Computed values

1. clean Si(111)-2×2 with adatoms, band of the antisymmetric Si-H stretch of SiH3 bonded to Si (one mode per cell) at the reacting site after the step Si2H6(g) → Si2H5* + H* (at an adatom and the nearest rest atom (bare Si and bare Si)), cell area 1.5 nm²: PBEsol (remark: the product may have lower forms) ω$_{harm}$ 2147 cm⁻¹
2. α-cristobalite SiO2(101) with 4.9 single silanols per nm², band of the O-H stretch of weakly hydrogen-bonded OH bonded to Si (one mode per cell) at the reacting site before the step O-H* + SiH2I2 → O-SiH2I* + HI, 1.6 nm² cell: r²SCAN+rVV10 (remark: such values missed their lab check in r2SCAN+rVV10) ω$_{harm}$ 3697 cm⁻¹, harmonic band position after H → D exchange 2693 cm⁻¹